First-principles data

IrCsGe [P4/nmm, #129] was studied in r²SCAN+rVV10, where its saturation magnetic polarisation J_s equals 0.012 T and its spin polarization ratio at the Fermi level equals 34 %.